Calculated properties

Task: estimate the PET-OMat-S+D3(BJ) (machine-learned potential) result for BaP in Immm.
Answer: volume 34 Å³ per atom

Task: estimate the LDA result for AgKRbP in P21/m.
Answer: mean electron mass 0.31 electron masses